Calculated properties

We ran r2SCAN+U+rVV10 on CuGeSiO5 (P21/m) and found that its shear modulus is 37 GPa and its Young's modulus E is 91 GPa.
We ran r2SCAN+U on CsRu3O6 (P21/m) and found that its shear modulus is 22 GPa and its Young's modulus E is 57 GPa.
We ran r2SCAN on Tm<sub>2</sub>ZrNi<sub>2</sub> (P-1) and found that its shear modulus is 20 GPa and its Young's modulus E is 55 GPa.
We ran r2SCAN+rVV10 on Gd<sub>2</sub>IrTe (Cmcm) and found that its shear modulus is 33 GPa and its Young's modulus E is 85 GPa.
When 2H-CuCrO<sub>2</sub> is calculated with r2SCAN+U, the shear modulus is 57 GPa and the Young's modulus E is 155 GPa.
When BaC<sub>6</sub> (P6<sub>3</sub>/mmc) is calculated with r2SCAN+rVV10, the shear modulus is 96 GPa and the Young's modulus E is 238 GPa.
When Zr<sub>5</sub>Ge<sub>3</sub> (I4/mcm) is calculated with r2SCAN, the shear modulus is 58 GPa and the Young's modulus E is 151 GPa.
We ran r2SCAN+rVV10 on PtTe (P4/nmm) and found that its shear modulus is 39 GPa and its Young's modulus E is 97 GPa.
When BiAsO<sub>3</sub> (Pna2<sub>1</sub>) is calculated with r2SCAN, the shear modulus is 20 GPa and the Young's modulus E is 49 GPa.
We ran r2SCAN+U+rVV10 on Ca<sub>2</sub>Ni<sub>3</sub>O<sub>8</sub> (P4<sub>3</sub>32) and found that its shear modulus is 65 GPa and its Young's modulus E is 166 GPa.
When La<sub>4</sub>SiTe<sub>3</sub> (Cmmm) is calculated with r2SCAN, the shear modulus is 31 GPa and the Young's modulus E is 78 GPa.
When L12 Ni<sub>3</sub>Ge is calculated with r2SCAN, the shear modulus is 99 GPa and the Young's modulus E is 256 GPa.
We ran r2SCAN+U on BaNi<sub>3</sub>O<sub>7</sub> (R-3) and found that its shear modulus is 42 GPa and its Young's modulus E is 110 GPa.
We ran r2SCAN on NaHf<sub>5</sub>S<sub>8</sub> (P2/m) and found that its shear modulus is 34 GPa and its Young's modulus E is 84 GPa.
When IrO<sub>3</sub> (Pnna) is calculated with r2SCAN, the shear modulus is 41 GPa and the Young's modulus E is 107 GPa.
When Hg<sub>3</sub>InAsSF<sub>4</sub> (P3m1) is calculated with r2SCAN, the shear modulus is 11 GPa and the Young's modulus E is 30 GPa.
When UB<sub>6</sub>O<sub>12</sub> (R-3) is calculated with r2SCAN, the shear modulus is 15 GPa and the Young's modulus E is 32 GPa.
When Sc<sub>2</sub>Zr<sub>2</sub>N<sub>3</sub> (C2/m) is calculated with r2SCAN, the shear modulus is 116 GPa and the Young's modulus E is 285 GPa.
When Ba<sub>3</sub>GeO<sub>5</sub> (P4/mmm) is calculated with r2SCAN, the shear modulus is 50 GPa and the Young's modulus E is 127 GPa.
We ran r2SCAN on T′-Pr<sub>2</sub>CuO<sub>4</sub> and found that its shear modulus is 66 GPa and its Young's modulus E is 173 GPa.
We ran r2SCAN on Li<sub>2</sub>BaTa<sub>2</sub>O<sub>7</sub> (I4/mmm) and found that its shear modulus is 84 GPa and its Young's modulus E is 204 GPa.
When Ti<sub>7</sub>W<sub>6</sub>O<sub>30</sub> (P3) is calculated with r2SCAN, the shear modulus is 66 GPa and the Young's modulus E is 159 GPa.
We ran r2SCAN on CoSn<sub>2</sub>Ge (Cmce) and found that its shear modulus is 51 GPa and its Young's modulus E is 123 GPa.
When LiAlC (R-3m) is calculated with r2SCAN+rVV10, the shear modulus is 109 GPa and the Young's modulus E is 248 GPa.